DFT results

At the r2SCAN+U level, hexagonal CsNiF3 (P63/mmc) shows a mean phonon frequency (Cs) of 58 cm-1, a mean phonon frequency (Ni) of 235 cm-1 and a mean phonon frequency (F) of 273 cm-1.
According to r2SCAN, Ga2(SeO3)3 (#176) has a nearest neighbours (Se–O) of 1.71 Å and a nearest neighbours (Ga–O) of 1.93 Å.
At the r2SCAN level, RuIrO4 (Cmmm) shows a net magnetic moment of 0.00 μB per atom.
According to r2SCAN, Ba2GeSi3O10 (#4) has an electronic permittivity of 2.70, an ionic permittivity of 5.34, a refractive index of 1.64, a birefringence of 0.034, a reflectance below the gap of 0.059 and an electronic polarisability of 21.3 Å³ per formula unit.
At the r2SCAN+U and HSE06 level, NiNbO4 (#109) shows a largest longitudinal e of 1.25 C/m², a largest longitudinal d of 3.8 pC/N, a largest shear d of 7.2 pC/N, a size of hydrostatic d of 5.3 pC/N, a largest longitudinal g of 7.8 mV m/N and a largest thickness coupling k2 of 1.3 %.
At the r2SCAN level, Ba2MoO5 (I4mm) shows a highest polar longitudinal frequency of 914 cm-1.
According to r2SCAN, C49 TiSi2 (Cmcm) (at 600 K) has a cubic forces at classical thermal displacements percent of harmonic of 20, a four phonon percent of heat carrying phonons scattering of 17 and a tunnelling percent of conductivity of 2.
According to r2SCAN, Na2Mo3Te3O16 (#5) has a powder d of 6.34 pm/V, a largest d with pump and harmonic polarised alike of 9.79 pm/V and a Miller ratio of 0.195 pm/V.
According to r2SCAN+rVV10 and r2SCAN, Ag2Al2Te3S (C2) (remark: signs depend on the cell's orientation) has a piezoelectric stress coefficient (e14) of -0.06 C/m², a piezoelectric stress coefficient (e16) of -0.10 C/m², a piezoelectric stress coefficient (e21) of -0.13 C/m², a piezoelectric stress coefficient (e22) of 0.03 C/m², a piezoelectric stress coefficient (e23) of 0.26 C/m² and a piezoelectric stress coefficient (e25) of 0.09 C/m².
According to HSE06, BaAg2SiTe3S (#8) has an electronic permittivity of 7.05, a refractive index of 2.66, a birefringence of 0.262, a reflectance below the gap of 0.205 and an electronic polarisability of 37.6 Å³ per formula unit.
At the r2SCAN level, La2BiO5 (#5) shows a highest polar longitudinal frequency of 591 cm-1.
According to r2SCAN with spin–orbit coupling, Ag2BeSnTe4 (#121) (remark: The undoped crystal's own electrons and holes change the coefficient by 10 μV/K or more up to 10²⁰ per cm³ at 300 K, up to 10²⁰ at 600 K and up to 10²¹ at 900 K, and the second set's often at heavier doping and lower temperature too. Those values, of which some even have their sign reversed, hang on the overlap, and on giving electrons and holes the same relaxation time. r2SCAN can close a real gap) has a undoped Seebeck coefficient (a, 300 K) of -18 μV/K, a undoped Seebeck coefficient (a, 600 K) of -33 μV/K, a undoped Seebeck coefficient (a, 900 K) of -36 μV/K, a undoped Seebeck coefficient (c, 300 K) of 58 μV/K, a undoped Seebeck coefficient (c, 600 K) of 103 μV/K and a undoped Seebeck coefficient (c, 900 K) of 136 μV/K.